{"compound": "orthorhombic Mn2FePtPd4", "space_group": "Pmm2, No. 25", "system": "on the lattice of Mn2FePtNi4", "method": "PBEsol", "density of states within about 0.2 eV of the Fermi energy [states/eV per atom]": 1.033, "spin polarisation near the Fermi level [%]": 40.81, "max. atomic spin moment ms [μ_B]": 3.212}
{"compound": "CoAgSnSb", "space_group": "Pmn21", "method": "PBE", "density of states within about 0.2 eV of the Fermi energy [states/eV per atom]": 0.600, "spin polarisation near the Fermi level [%]": -14.62, "max. atomic spin moment ms [μ_B]": 0.753}
{"compound": "tetragonal Hf2AgCd", "space_group": "P4mm, No. 99", "system": "+3% biaxial strain in the (001) plane, other dimensions held", "method": "PW91", "density of states within about 0.2 eV of the Fermi energy [states/eV per atom]": 0.351, "mean Fermi velocity ⟨vF⟩ [10⁵ m/s]": 5.203, "energy relative to the unstrained structure [meV per atom]": 22.46, "average in-plane stress (σxx + σyy)/2 (tensile > 0) [GPa]": 5.396}
{"compound": "trigonal CoNiTe2", "space_group": "P-3m1, No. 164", "system": "-2% uniaxial strain along [0001]", "method": "PBE", "density of states within about 0.2 eV of the Fermi energy [states/eV per atom]": 0.765, "mean Fermi velocity ⟨vF⟩ [10⁵ m/s]": 3.437, "energy relative to the unstrained structure [meV per atom]": 2.778, "uniaxial stress (tension positive) [GPa]": -2.569}
{"compound": "hexagonal WOTe", "space_group": "P-6m2, No. 187", "system": "on the lattice of WOSe", "method": "LDA", "density of states within about 0.2 eV of the Fermi energy [states/eV per atom]": 0.386}
{"compound": "trigonal ZrTe2", "space_group": "P-3m1, No. 164", "method": "PBEsol", "density of states within about 0.2 eV of the Fermi energy [states/eV per atom]": 0.342, "mean Fermi velocity ⟨vF⟩ [10⁵ m/s]": 5.369}
{"compound": "orthorhombic ZrGe", "space_group": "Pnma, No. 62", "method": "PBEsol", "density of states within about 0.2 eV of the Fermi energy [states/eV per atom]": 0.227}
{"compound": "cubic NiCu", "space_group": "Pm-3m, No. 221", "method": "r2SCAN", "remark": "doubtful", "density of states within about 0.2 eV of the Fermi energy [states/eV per atom]": 1.122, "spin polarisation near the Fermi level [%]": -71.63}
{"compound": "PdPtCo2O4", "space_group": "C2/m", "system": "-1% biaxial strain in the (010) plane", "method": "vdW-DF-cx", "density of states within about 0.2 eV of the Fermi energy [states/eV per atom]": 0.166}
{"compound": "orthorhombic ScIrPd", "space_group": "Imma, No. 74", "method": "rSCAN", "density of states within about 0.2 eV of the Fermi energy [states/eV per atom]": 0.863}
{"compound": "orthorhombic InB2N2P", "space_group": "Imm2, No. 44", "method": "PBEsol", "density of states within about 0.2 eV of the Fermi energy [states/eV per atom]": 0.085}
{"compound": "monoclinic Si5C4Ge", "space_group": "Cm, No. 8", "system": "+2.4% biaxial strain in the (001) plane, other dimensions held", "method": "PBEsol", "density of states within about 0.2 eV of the Fermi energy [states/eV per atom]": 0.096, "average in-plane stress (σxx + σyy)/2 (tensile > 0) [GPa]": 8.894}
{"compound": "PdTaNbS6", "system": "2D slab, +2% biaxial strain in its plane", "method": "PBEsol", "density of states within about 0.2 eV of the Fermi energy [states/eV per atom]": 0.156, "energy relative to the unstrained structure [meV per atom]": 8.136, "average in-plane stress σ2D (+ tensile, − compressive) [N/m]": 2.095}
{"compound": "hexagonal NbWCo6", "space_group": "P-6m2, No. 187", "system": "-1.2% biaxial strain in the (0001) plane", "method": "r2SCAN+rVV10", "density of states within about 0.2 eV of the Fermi energy [states/eV per atom]": 0.888}
{"compound": "tetragonal HfGeN2", "space_group": "P4/mmm, No. 123", "method": "PBEsol", "density of states within about 0.2 eV of the Fermi energy [states/eV per atom]": 0.362, "mean Fermi velocity ⟨vF⟩ [10⁵ m/s]": 7.241, "Voigt–Reuss–Hill shear modulus [GPa]": 85.15, "Young's modulus (Voigt–Reuss–Hill average) [GPa]": 224.3, "second-order elastic constant C11 [GPa]": 349.9, "second-order elastic constant C12 [GPa]": 157.6}
{"compound": "rhombohedral TiCr3O6", "space_group": "R3, No. 146", "method": "PBEsol", "density of states within about 0.2 eV of the Fermi energy [states/eV per atom]": 0.414, "spin polarisation near the Fermi level [%]": -95.37, "max. atomic spin moment ms [μ_B]": 2.343}